First-principles data

HfF₄(ads) on Si₀.₅Ge₀.₅(100)-(2×1)-H, with two H per dimer, one on each atom, coverage 0.82 per nm², intact / r2SCAN+rVV10 (remark: one random arrangement of the alloy) / shortest bond from adsorbate Hf to surface H: 2.44 Å / largest Δd(Hf-F) on adsorption: 0.024 Å